Simulation summary

trigonal ordered Ge0.25Si0.75O2 (P3221, No. 154) by r2SCAN => energy of formation -2.70 eV/atom
monoclinic Zn3Te2Se (Cc, No. 9), point defect V_Te, Wyck. 4a, frac. coords. 0.39 0.25 0.64, most defect-favoring growth limit by r2SCAN+rVV10 with HSE06 band edges (remark: further charges may be stable) => formation energy with Fermi level at valence band top (charge +2) 0.56 eV, formation energy with Fermi level at valence band top (charge +1) 1.92 eV, formation energy with Fermi level at valence band top (charge 0) 2.33 eV
rhombohedral Bi4Se2S (R-3m, No. 166), (0001) slab, Se-terminated, with Bi beneath by r2SCAN+rVV10 => work function 5.00 eV
orthorhombic Ti4N (Cmmm, No. 65), (201) slab, Ti-terminated, with Ti2N beneath by r2SCAN => tensile surface stress averaged over directions 1.4 N/m
orthorhombic MnCo5Al6 (Cmmm, No. 65), (001) slab, terminated by half a layer of MnCo2, with 3 Al beneath by r2SCAN => moment within spheres of topmost atoms (Mn) 4.27 μB, moment within spheres of topmost atoms (Co) 1.18 μB
calcite CaCO3 (R-3c), (0001) surface, ending in half a plane of Ca over CO3 by r2SCAN => tensile surface stress averaged over directions 0.8 N/m
orthorhombic ZnScRhO4 (Imma, No. 74), (001) slab, terminated by half a layer of Rh2O4, with Zn beneath by r2SCAN => outer atoms move out from slab middle (Rh) -0.12 Å
defect chalcopyrite ZnGa2Te4 (I-4, No. 82), point defect Ga_Zn by r2SCAN+rVV10 with HSE06 band edges => transition level above valence band (+1/-1) 1.52 eV, transition level below conduction band (+1/-1) 0.28 eV
rhombohedral ZnGeAsP (R3m, No. 160), (10-11) slab, As-terminated, with Ge beneath by r2SCAN => work function 5.19 eV
hexagonal Dy5Tl3 (P63/mcm, No. 193), (10-10) slab, Tl-terminated, with Dy beneath by r2SCAN => outer atoms move out from slab middle (Tl) -0.14 Å
monoclinic Rb4ThMo4O16 (C2/c, No. 15), point defect Y_Th by r2SCAN with HSE06 band edges => transition level above valence band (0/-1) 1.44 eV, transition level below conduction band (0/-1) 3.71 eV
monoclinic CuAs2 (P21/c, No. 14), (10-1) slab, Cu-terminated, with As beneath, from the bulk band edges by HSE06 => ionization energy 5.06 eV
monoclinic Ti3ICl7 (Cm, No. 8) by r2SCAN+U+rVV10 => exfoliation energy 10.4 meV/Å², exfoliation energy 43 meV/atom, exfoliation energy from a better stacking 10.8 meV/Å²
BeO (P63mc), Ni migration by the vacancy mechanism, wurtzite, on Be's site, paired with a vacancy of Be, charge -2, unpaired electrons: 2 by HSE06 => migration barrier (within the (0 0 1) plane) 1.81 eV, top of the highest hop in which the guest moves 0.48 eV
tetragonal CaAg4 (I4/m, No. 87), (110) slab, Ag-terminated, with Ag and Ca beneath by r2SCAN => outer atoms move out from slab middle (Ag) -0.13 Å
tetragonal LaBiCu2O2Se2 (P4mm, No. 99), point defect V_La by r2SCAN with HSE06 band edges => transition level above valence band (0/-1) 0.01 eV, transition level below conduction band (0/-1) 1.00 eV, transition level above valence band (-1/-2) 0.04 eV, transition level below conduction band (-1/-2) 0.97 eV, transition level above valence band (-2/-3) 0.09 eV, transition level below conduction band (-2/-3) 0.92 eV
monoclinic C2H3CuN4S (P21/c, No. 14) by HSE06 => calculated layer band gap 3.45 eV
rutile TiO2, H_i-V_O by r2SCAN (remark: sensitive to the host's soft mode; v_O–H_i(+3) may not be converged) => binding energy (positive if they attract) (v_O(+2) + H_i(+1) → v_O–H_i(+3)) -0.02 eV
monoclinic AlPSe (C2/m, No. 12) by r2SCAN+rVV10 => layer spacing in the crystal 5.72 Å, shortest contact between layers 3.81 Å
monoclinic ZrO2 (P21/c, No. 14), Ca_Zr-C_O by HSE06 (remark: the host may rearrange around C_O–Ca_Zr(+2)) => transition level above valence band (+4/+2) 2.82 eV, transition level below conduction band (+4/+2) 2.39 eV
orthorhombic Fe7Co (Immm, No. 71), (013) slab, terminated by half a layer of Fe, with Fe, Fe, Fe and Co beneath by r2SCAN => surface energy 2.57 J/m2
tetragonal BeZnSi2As4 (I-4, No. 82), point defect V_Si, at (0, 0, 0.5) on the 2b Wyckoff position by HSE06 (remark: further charges may be stable) => transition level above valence band (+2/+1) 0.16 eV, transition level below conduction band (+2/+1) 1.60 eV, transition level above valence band (+1/0) 0.30 eV, transition level below conduction band (+1/0) 1.46 eV, transition level above valence band (0/-3) 1.46 eV, transition level below conduction band (0/-3) 0.31 eV
cubic Cs2B12H12 (Fm-3, No. 202), (111) slab, terminated by 3 H, with Cs beneath, from the bulk band edges by HSE06 => electron affinity 0.81 eV
orthorhombic Sr2GeO4 (Fddd, No. 70), point defect O_i by HSE06 => transition level above valence band (+2/+1) 0.19 eV, transition level below conduction band (+2/+1) 5.04 eV, transition level above valence band (+1/0) 0.91 eV, transition level below conduction band (+1/0) 4.33 eV, transition level above valence band (0/-1) 2.97 eV, transition level below conduction band (0/-1) 2.26 eV